First-principles data

- amorphous indium gallium zinc oxide with an atomic ratio of In:Ga:Zn = 1:3:2, O atom (neighbours Ga at 1.88 Å (which has 5 O), In at 2.10 Å (5 O), In at 2.18 Å (6 O)), non-defective cell, melt-quench realization 3, spectrum broadened by 1 eV, photon energies calibrated using the experimental ZnO peak: r2SCAN with a full core hole (remark: such values missed their lab check; a learned potential made the glass) rising-edge energy at 0.25 Mb in the O K-edge absorption spectrum 531.84 eV, O K-edge XAS intensity-weighted average energy (IWAE, 528–548 eV) 538.39 eV, O K-edge XAS peak position (1st of 3 peaks) 533.6 eV, O K-edge photoabsorption peak location (no. 2 of 3) 538.1 eV, O K-edge absorption peak energy (3rd of 3 peaks) 540.1 eV
- amorphous In-Ga-Zn oxide (In:Ga:Zn = 4:2:3), O atom (of a hydroxyl; neighbours Zn at 1.89 Å (which has 4 O), Zn at 1.93 Å (4 O); H at 0.977 Å; 0.98 Å from the defect) at interstitial H (charge +1; as a hydroxyl; nearest metals Zn at 2.4 Å, Zn at 2.5 Å, Zn at 2.6 Å, In at 2.8 Å and In at 3.6 Å), 1 eV broadening, energy scale calibrated to ZnO's measured peak: LAK with a full core hole on r2SCAN geometries (remark: such values missed their lab check; a learned potential made the glass; includes a lasting rearrangement of the glass) rising-edge energy at 0.25 Mb in the O K-edge absorption spectrum 533.58 eV, O K-edge XAS intensity-weighted average energy (IWAE, 528–548 eV) 539.45 eV, O K-edge XAS peak position (1st of 2 peaks) 537.5 eV, O K-edge photoabsorption peak location (no. 2 of 2) 544.4 eV
- InGaZnO4 in a low-density amorphous state at 5.24 g/cm³, O atom (neighbours Zn at 1.88 Å (which has 3 O), Zn at 1.89 Å (4 O), Zn at 2.08 Å (4 O), In at 2.17 Å (5 O)), non-defective cell, melt-quench realization 1, spectrum broadened by 1 eV, photon energies calibrated using the experimental ZnO peak: r2SCAN with half a core hole (remark: such values missed their lab check; a learned potential made the glass) rising-edge energy at 0.25 Mb in the O K-edge absorption spectrum 532.46 eV, O K-edge XAS intensity-weighted average energy (IWAE, 528–548 eV) 538.90 eV, O K-edge XAS peak position (1st of 3 peaks) 534.3 eV, O K-edge photoabsorption peak location (no. 2 of 3) 537.5 eV, O K-edge absorption peak energy (3rd of 3 peaks) 544.7 eV
- amorphous indium gallium zinc oxide with an atomic ratio of In:Ga:Zn = 4:1:1, O atom (neighbours In at 2.09 Å (which has 5 O), In at 2.18 Å (5 O), In at 2.27 Å (5 O), In at 2.41 Å (5 O); 2.61 Å from the defect) at an O vacancy (charge 0; the missing O was bonded to 2 In and 1 Ga; nearest metals In at 1.6 Å, In at 1.8 Å, Ga at 2.8 Å, In at 3.2 Å and In at 3.9 Å), broadening = 1 eV, energy calibrated to expt. ZnO peak: LAK with a full core hole on r2SCAN geometries (remark: such values missed their lab check; a learned potential made the glass; includes a lasting rearrangement of the glass) rising-edge energy at 0.25 Mb in the O K-edge absorption spectrum 531.35 eV, O K-edge XAS intensity-weighted average energy (IWAE, 528–548 eV) 538.11 eV, O K-edge XAS peak position (1st of 4 peaks) 533.4 eV, O K-edge photoabsorption peak location (no. 2 of 4) 535.1 eV, O K-edge absorption peak energy (3rd of 4 peaks) 541.1 eV, position of the 4th of 4 absorption peaks at the O K edge 545.3 eV
- amorphous In2O3, O atom (neighbours In at 2.11 Å (which has 5 O), In at 2.12 Å (6 O), In at 2.13 Å (6 O), In at 2.34 Å (6 O)), defect-free, quenched sample 3, 1 eV broadening, energy scale calibrated to ZnO's measured peak: r2SCAN with half a core hole (remark: such values missed their lab check; a learned potential made the glass) rising-edge energy at 0.25 Mb in the O K-edge absorption spectrum 531.68 eV, O K-edge XAS intensity-weighted average energy (IWAE, 528–548 eV) 538.26 eV, O K-edge XAS peak position (1st of 3 peaks) 533.6 eV, O K-edge photoabsorption peak location (no. 2 of 3) 539.7 eV, O K-edge absorption peak energy (3rd of 3 peaks) 546.0 eV
- amorphous indium gallium zinc oxide with an atomic ratio of In:Ga:Zn = 1:3:6, O atom (neighbours Ga at 1.83 Å (which has 4 O), Zn at 1.99 Å (4 O), Zn at 2.08 Å (5 O), Ga at 2.21 Å (5 O)), non-defective cell, melt-quench realization 2, spectrum broadened by 1 eV, photon energies calibrated using the experimental ZnO peak: LAK with a full core hole on r2SCAN geometries (remark: such values missed their lab check; a learned potential made the glass) rising-edge energy at 0.25 Mb in the O K-edge absorption spectrum 532.48 eV, O K-edge XAS intensity-weighted average energy (IWAE, 528–548 eV) 538.47 eV, O K-edge XAS peak position (1st of 3 peaks) 534.8 eV, O K-edge photoabsorption peak location (no. 2 of 3) 541.0 eV, O K-edge absorption peak energy (3rd of 3 peaks) 543.8 eV
- amorphous indium gallium zinc oxide with an atomic ratio of In:Ga:Zn = 1:1:4, O atom (neighbours Ga at 1.90 Å (which has 5 O), In at 2.10 Å (6 O), Zn at 2.11 Å (4 O), Zn at 2.20 Å (4 O); 2.79 Å from the defect) at an O vacancy (charge 0; the missing O was bonded to 1 Ga and 3 Zn; nearest metals Zn at 1.5 Å, Ga at 1.6 Å, Zn at 2.2 Å, Zn at 2.6 Å and Zn at 2.8 Å), broadening = 1 eV, energy calibrated to expt. ZnO peak: r2SCAN with half a core hole (remark: such values missed their lab check; a learned potential made the glass; includes a lasting rearrangement of the glass) rising-edge energy at 0.25 Mb in the O K-edge absorption spectrum 531.88 eV, O K-edge XAS intensity-weighted average energy (IWAE, 528–548 eV) 538.92 eV, O K-edge XAS peak position (1st of 3 peaks) 534.0 eV, O K-edge photoabsorption peak location (no. 2 of 3) 540.5 eV, O K-edge absorption peak energy (3rd of 3 peaks) 545.3 eV
- amorphous In-Ga-Zn oxide (In:Ga:Zn = 5:1:6), O atom (of a hydroxyl; neighbours In at 2.15 Å (which has 6 O), In at 2.19 Å (6 O), In at 2.37 Å (5 O); H at 0.971 Å; 0.97 Å from the defect) at interstitial H (charge +1; as a hydroxyl; nearest metals In at 2.6 Å, In at 2.6 Å, In at 2.7 Å, In at 2.8 Å and Zn at 3.5 Å), 1 eV broadening, energy scale calibrated to ZnO's measured peak: LAK with a full core hole on r2SCAN geometries (remark: such values missed their lab check; a learned potential made the glass; includes a lasting rearrangement of the glass) rising-edge energy at 0.25 Mb in the O K-edge absorption spectrum 533.16 eV, O K-edge XAS intensity-weighted average energy (IWAE, 528–548 eV) 539.25 eV, O K-edge XAS peak position (1st of 3 peaks) 535.5 eV, O K-edge photoabsorption peak location (no. 2 of 3) 539.8 eV, O K-edge absorption peak energy (3rd of 3 peaks) 543.4 eV
- amorphous In-Zn-O with In:Zn = 1:3, O atom (neighbours Zn at 1.96 Å (which has 4 O), In at 2.18 Å (6 O), In at 2.26 Å (6 O), In at 2.38 Å (6 O); 3.27 Å from the defect) at an O vacancy (charge 0; the missing O was bonded to 1 In and 3 Zn; nearest metals Zn at 1.8 Å, Zn at 1.8 Å, Zn at 1.8 Å, In at 2.2 Å and Zn at 3.1 Å), broadening = 1 eV, energy calibrated to expt. ZnO peak: r2SCAN with half a core hole (remark: such values missed their lab check; a learned potential made the glass; includes a lasting rearrangement of the glass) rising-edge energy at 0.25 Mb in the O K-edge absorption spectrum 530.74 eV, O K-edge XAS intensity-weighted average energy (IWAE, 528–548 eV) 538.20 eV, O K-edge XAS peak position (1st of 2 peaks) 532.8 eV, O K-edge photoabsorption peak location (no. 2 of 2) 537.9 eV
- amorphous In-Ga-Zn oxide (In:Ga:Zn = 5:1:3), O atom (neighbours In at 2.06 Å (which has 6 O), In at 2.07 Å (6 O), In at 2.10 Å (5 O)), defect-free, quenched sample 4, 1 eV broadening, energy scale calibrated to ZnO's measured peak: r2SCAN with a full core hole (remark: such values missed their lab check; a learned potential made the glass) rising-edge energy at 0.25 Mb in the O K-edge absorption spectrum 531.55 eV, O K-edge XAS intensity-weighted average energy (IWAE, 528–548 eV) 538.34 eV, O K-edge XAS peak position (1st of 3 peaks) 533.3 eV, O K-edge photoabsorption peak location (no. 2 of 3) 538.0 eV, O K-edge absorption peak energy (3rd of 3 peaks) 547.2 eV
- amorphous indium gallium zinc oxide with an atomic ratio of In:Ga:Zn = 2:1:2, O atom (neighbours In at 2.07 Å (which has 5 O), In at 2.13 Å (5 O), In at 2.15 Å (5 O), Zn at 2.20 Å (4 O)), non-defective cell, melt-quench realization 3, spectrum broadened by 1 eV, photon energies calibrated using the experimental ZnO peak: r2SCAN with a full core hole (remark: such values missed their lab check; a learned potential made the glass) rising-edge energy at 0.25 Mb in the O K-edge absorption spectrum 531.59 eV, O K-edge XAS intensity-weighted average energy (IWAE, 528–548 eV) 538.40 eV, O K-edge XAS peak position (1st of 3 peaks) 533.2 eV, O K-edge photoabsorption peak location (no. 2 of 3) 538.6 eV, O K-edge absorption peak energy (3rd of 3 peaks) 541.6 eV
- amorphous indium gallium zinc oxide with an atomic ratio of In:Ga:Zn = 1:2:1, O atom (neighbours Ga at 1.84 Å (which has 4 O), Ga at 1.93 Å (5 O), In at 2.10 Å (5 O), Zn at 2.30 Å (5 O)), non-defective cell, melt-quench realization 1, spectrum broadened by 1 eV, photon energies calibrated using the experimental ZnO peak: LAK with a full core hole on r2SCAN geometries (remark: such values missed their lab check; a learned potential made the glass) rising-edge energy at 0.25 Mb in the O K-edge absorption spectrum 532.74 eV, O K-edge XAS intensity-weighted average energy (IWAE, 528–548 eV) 538.72 eV, O K-edge XAS peak position (1st of 2 peaks) 534.8 eV, O K-edge photoabsorption peak location (no. 2 of 2) 537.4 eV
- amorphous indium gallium zinc oxide with an atomic ratio of In:Ga:Zn = 10:1:1, O atom (neighbours Ga at 1.88 Å (which has 4 O), In at 2.06 Å (4 O), In at 2.07 Å (5 O)), non-defective cell, melt-quench realization 4, spectrum broadened by 1 eV, photon energies calibrated using the experimental ZnO peak: r2SCAN with half a core hole (remark: such values missed their lab check; a learned potential made the glass) rising-edge energy at 0.25 Mb in the O K-edge absorption spectrum 531.73 eV, O K-edge XAS intensity-weighted average energy (IWAE, 528–548 eV) 538.55 eV, O K-edge XAS peak position (1st of 3 peaks) 535.6 eV, O K-edge photoabsorption peak location (no. 2 of 3) 541.1 eV, O K-edge absorption peak energy (3rd of 3 peaks) 545.7 eV
- amorphous indium gallium zinc oxide with an atomic ratio of In:Ga:Zn = 3:1:2, O atom (neighbours Ga at 1.90 Å (which has 4 O), Zn at 2.03 Å (4 O), Zn at 2.05 Å (4 O), In at 2.32 Å (5 O)), non-defective cell, melt-quench realization 3, spectrum broadened by 1 eV, photon energies calibrated using the experimental ZnO peak: LAK with a full core hole on r2SCAN geometries (remark: such values missed their lab check; a learned potential made the glass) rising-edge energy at 0.25 Mb in the O K-edge absorption spectrum 532.25 eV, O K-edge XAS intensity-weighted average energy (IWAE, 528–548 eV) 538.11 eV, position of the only O K-edge absorption peak 533.7 eV
- amorphous In-Ga-O with In:Ga = 1:1, O atom (neighbours Ga at 1.88 Å (which has 5 O), Ga at 2.02 Å (5 O), In at 2.20 Å (6 O), In at 2.23 Å (5 O)), non-defective cell, melt-quench realization 2, spectrum broadened by 1 eV, photon energies calibrated using the experimental ZnO peak: r2SCAN with a full core hole (remark: such values missed their lab check; a learned potential made the glass) rising-edge energy at 0.25 Mb in the O K-edge absorption spectrum 532.53 eV, O K-edge XAS intensity-weighted average energy (IWAE, 528–548 eV) 538.59 eV, O K-edge XAS peak position (1st of 3 peaks) 534.8 eV, O K-edge photoabsorption peak location (no. 2 of 3) 537.5 eV, O K-edge absorption peak energy (3rd of 3 peaks) 539.6 eV
- amorphous indium gallium zinc oxide with an atomic ratio of In:Ga:Zn = 1:1:2, O atom (neighbours Ga at 1.82 Å (which has 4 O), Zn at 1.89 Å (4 O), Zn at 2.03 Å (4 O)), non-defective cell, melt-quench realization 3, spectrum broadened by 1 eV, photon energies calibrated using the experimental ZnO peak: r2SCAN with half a core hole (remark: such values missed their lab check; a learned potential made the glass) rising-edge energy at 0.25 Mb in the O K-edge absorption spectrum 532.33 eV, O K-edge XAS intensity-weighted average energy (IWAE, 528–548 eV) 538.72 eV, position of the only O K-edge absorption peak 536.7 eV